Computed values

ωB97M-V//PBE0-D3(BJ) gives the gas-phase reaction [Li(OH)]2 → 2 Li(OH) (remark: not checked against measurements) a ΔH_diss at 298 K of 254.2 kJ mol⁻¹, a reaction free energy at 298 K and 1 bar of 212 kJ mol⁻¹, a reaction free energy at 500 K and 1 bar of 183 kJ mol⁻¹ and a reaction free energy at 700 K and 1 bar of 155 kJ mol⁻¹.
harmonic transition-state theory on rev-vdW-DF2 predicts that breakdown of Ir(CO)₂ already adsorbed on iridium (211) into Ir(CO)* and CO* (remark: this method missed its lab check on barriers) has a log10 of the forward rate constant in s⁻¹ at 200 °C of 12.1, a log10 of the forward rate constant in s⁻¹ at 300 °C of 12.2, a log10 of the forward rate constant in s⁻¹ at 400 °C of 12.3 and a log10 of the reverse rate coefficient in s⁻¹ per surface site at 300 °C, for unit coverages of the reacting species of 8.9.
transition-state theory on r2SCAN+rVV10 gives the reaction N-H* + PH2(tBu) → N-PH2* + isobutane (PH2(tBu) = (tert-butyl)phosphine) on a-Si₃N₄ with 4.3 NH₂/nm² and 4.3 NH/nm² (1.16 nm² cell, gas at 10 Pa) (remark: this method missed its lab check on sticking probabilities; its edge-sharing tetrahedra may be unusually reactive; one patch of a glass that a learned potential made; the slab has a lower form; with estimated vibrations) a base-10 logarithm of the per-site net rate in s⁻¹ at 150 °C, assuming no competing reactions of -28.7, a base-10 logarithm of the per-site net rate in s⁻¹ at 250 °C, assuming no competing reactions of -23.4, a base-10 logarithm of the per-site net rate in s⁻¹ at 350 °C, assuming no competing reactions of -19.7 and a base-10 logarithm of the per-site net rate in s⁻¹ at 450 °C, assuming no competing reactions of -17.1.
RPBE//r2SCAN+rVV10 predicts that hydroxylated m-HfO₂ (001) surface, bridging OH density 7.6 nm⁻², following replacement of 0.9 OH nm⁻² by Br (1.05 nm² cell) has a vacuum potential energy step change from the unmodified surface, relative to the deep-slab potential of 0.26 eV.
B3LYP-D4/C-PCM with no outer waters predicts that [Zn(C₆H₅O₇)(H₂O)₃]- (solvent: water) (octahedral, singlet, ligand bound by 1 alcohol OH and 2 carboxyl O, protonated at coordinated alcohol O; ligand, in any protonation state: citrate) has a bond distance d(O–H) for the H with the most positive atomic charge of 0.971 Å, a zero-point energy of 499.5 kJ mol⁻¹ and a CN_Zn of 6.
PBEsol ΔSCF on r2SCAN+rVV10 geometries gives an O atom (bonded to H and C) of intact adsorbed acetic acid on bare InP(110) (coverage 0.68 per nm²) (remark: not checked against measurements; less sure, as electrons probably drifted into a level that the hole pulls down) a XPS chemical shift of O 1s vs. O bonded to H and C in the free AcOH molecule of -1.45 eV.
r2SCAN+rVV10//rev-vdW-DF2 predicts that SiN* + * → N* + Si* on Al-terminated RuAl(100), with * a surface site (remark: not checked against measurements) has a ΔrE for separately adsorbed species of 0.35 eV.
DFT-LDA gives rutile TiO₂–SiO₂ with (100) superlattice ordering (1 and 1 cation planes in turn, stress-free, space group Cmmm, the ideal rutile cell's axes) (remark: the same calculation in r2SCAN+rVV10 missed its lab check; undoped rutile TiO2 comes out much too soft) a soft phonon frequency for polarization along a of 268 1/cm, a soft TO mode frequency for E ∥ b of 268 1/cm, a frequency of the soft mode polarized along c of 104 1/cm, a fraction of the a-axis ionic permittivity due to the soft mode of 0.55, a relative contribution of the soft mode to the lattice dielectric constant along b of 0.55 and a fraction of the c-axis ionic permittivity due to the soft mode of 0.94.
ωB97M-V//ωB97X-D3(BJ) predicts that gaseous CrOCl⁺ (triplet, cation of: chlorooxochromium) (remark: the singlet is spin-contaminated, so the true gap is probably about twice this; a ground state's spin is unsure) has a singlet–triplet electronic energy gap (ES − ET) of 0.51 eV.
rev-vdW-DF2//r2SCAN+rVV10 predicts that InGaZnO₄ (amorphous, initially bare) after 2-for-1 substitution of Br for O at 1.7 O sites per square nanometer (1.16 nm² cell) (remark: one patch of a glass that a learned potential made) has a vacuum potential energy step change from the unmodified surface, relative to the deep-slab potential of 0.20 eV.
PBE0-D3(BJ)//ωB97X-D3(BJ) gives the Xe + F dissociation channel of the isolated XeF molecule (remark: not checked against measurements) a BDE(0 K) of 0.38 eV.
r2SCAN meta-GGA predicts that an O atom (bonded to 1 Ga and 3 Zn; 3.40 Å from the defect) at an O vacancy holding two H (charge +2; as one H on metal and a hydroxyl; the missing O was bonded to 4 Zn; nearest metals Zn at 2.1 Å, Zn at 2.2 Å, Zn at 2.3 Å, Zn at 2.8 Å and Zn at 3.7 Å) in gallium zinc oxide (amorphous, 1 Ga per 5 Zn) (remark: not checked against measurements; a learned potential made the glass; without the cell's charged background, about 0.2 eV higher per unit of positive charge; with the core hole its sign may differ) has an O 1s binding energy shift in the initial-state approximation, relative to the O mean in the pristine film of 0.70 eV and an initial-state ΔBE(O 1s) vs. the same atom without the defect of 0.15 eV.
r2SCAN+rVV10 gives MeNCH2 adsorbed on α-cristobalite SiO2(101) with 4.9 single silanols per nm² (coverage 0.61 per nm², intact) (remark: this method missed its lab check) an E_ads (negative for stable adsorption) of -0.77 eV.
harmonic transition-state theory on optB88-vdW//rev-vdW-DF2 gives the reaction SiClOCH(CH3)2* → CH3CH(CH3)O* + SiCl* on Si-terminated C49-TiSi2(021) (axes a < c < b) (remark: the same calculation in rev-vdW-DF2 missed its lab check on barriers) a log10 of the forward rate constant in s⁻¹ at 200 °C of 8.0, a log10 of the forward rate constant in s⁻¹ at 300 °C of 8.8, a log10 of the forward rate constant in s⁻¹ at 400 °C of 9.4 and a log10 of the reverse rate coefficient in s⁻¹ per surface site at 300 °C, for unit coverages of the reacting species of 3.7.
B3LYP-D4/C-PCM with 12 explicit outer waters predicts that the aqueous [Ru(C₃H₄N₂)(OH)(H₂O)₄]⁺ ion (octahedral, singlet, ligand bound by 1 ring N, protonated at ring N; ligand, in any protonation state: imidazole) has a mean Ru–N_ring bond distance of 2.034 Å, a mean ruthenium–oxygen distance for coordinated OH⁻ of 2.106 Å, a mean Ru–O(water) bond distance of 2.185 Å, a number of hydrogen bonds donated to outer-sphere water molecules of 9 and a count of accepted hydrogen bonds from outer-sphere water of 6.
HISS gives a N-on-Al antisite defect in wurtzite aluminium nitride (net spin 2 μB at charge -2 and 1 μB at charge -3, in a metastable form at charge -3) (remark: such values missed their lab check) an emission bandwidth at 0 K for hole capture by a center of charge -3 of 0.66 eV.
BEEF-vdW on rescaled rev-vdW-DF2 geometries gives the Ru_Ti defect 3.8 Å beneath the Si/Ti-terminated (0001) surface of Ti₅Si₃ (remark: the same calculation in rev-vdW-DF2 missed its lab check on pure metals) a Ru-for-Ti substitution energy vs. solid ruthenium and titanium of -0.17 eV.
B2GP-PLYP-D3(BJ)//ωB97X-D3(BJ) gives the gas-phase dissociative ionization e⁻ + SiMe2F(NHSiMe3) → SiMe2(NHSiMe3) + F⁺ + 2 e⁻ (remark: not checked against measurements) a thermochemical threshold at 0 K of 24.25 eV.
harmonic transition-state theory on r2SCAN+rVV10//rev-vdW-DF2 predicts that Mo(CO)₂(ads) → Mo(CO)(ads) + CO(ads) on N-covered Mo(110), initial N coverage 10.7 atoms nm⁻² (1.12 nm² cell) (remark: the same calculation in rev-vdW-DF2 missed its lab check on clean surfaces' barriers; the surface itself rearranges; the layer has a lower arrangement that the search missed; the barrier may be too high, as the path starts above the reactants' lowest state; the layer rearranges into a higher form than its reference, and a lower one may exist) has a log10 of the forward rate constant in s⁻¹ at 200 °C of -6.9, a log10 of the forward rate constant in s⁻¹ at 300 °C of -3.5, a log10 of the forward rate constant in s⁻¹ at 400 °C of -1.1 and a log10 of the reverse rate coefficient in s⁻¹ per surface site at 300 °C, for unit coverages of the reacting species of -6.6.
r2SCAN ΔSCF on HSE06 geometries gives an O atom (bonded to 2 Al at 1.79 to 1.83 Å and 1 Zn at 2.11 Å; 4.1 Å from the defect's centre; 0.6 Å into the amorphous Al2O3 from the interface) at an O vacancy with 2 N in place of 2 O beside it (charge +2; 1.2 Å into the amorphous Al2O3 from the interface) in a stack of bilayer of a-Al₂O₃ on top of a-InGaZn₄O₇ (remark: atoms' shifts narrowly missed their lab check; one small model of the interface; includes a wider rearrangement of the stack) an O 1s chemical shift relative to the same atom in the absence of the defect of 1.61 eV.
PBE0-D3(BJ)//ωB97X-D3(BJ) gives the gas-phase dissociative ionization e⁻ + In(OMe)2 → In(OMe)⁺ + OCH3 + 2 e⁻ (remark: not checked against measurements) a thermochemical threshold at 0 K of 9.21 eV.
ωB97M-V/SMD//B3LYP-D4 gives the aqueous reaction NH3 + Si2H6 → SiH3(NH2) + SiH4 (undissociated molecules at 1 mol/L in pure water, no explicit solvent) (remark: checked against only a few measurements) a Gibbs free energy of reaction at 25 °C of -43.9 kJ mol⁻¹ and an electronic energy difference ΔEel (products minus reactants) of -38.3 kJ mol⁻¹.
RPBE on rescaled rev-vdW-DF2 geometries gives a single Ni dopant replacing a host atom 1.8 Å under the Rh(100) surface (remark: the same calculation in rev-vdW-DF2 missed its lab check on pure metals) a formation energy of substitutional Ni with respect to elemental solid Rh and ferromagnetic bulk Ni of 0.15 eV and an energy change on moving the impurity to this site from an equivalent site 3.7 Å below the surface of -0.06 eV.
B2GP-PLYP-D3(BJ)//ωB97X-D3(BJ) gives electron-attachment-induced OH loss from gas-phase NiCl(OH) giving NiCl⁻ (remark: not checked against measurements; a ground state's spin is unsure) a thermochemical threshold at 0 K of 2.56 eV.